DFT results

| crystal | case | theory | remark | segregation energy from substitutional solution in the NiSi bulk (negative when the solute is bound) [eV] |
|---|---|---|---|---|
| As substitution for Si at the (110) TB in MnP-type NiSi | Si-site substitution, d = 3.3 Å from the GB plane, GB area per solute 0.68 nm² | r2SCAN | not checked against measurements | 0.07 |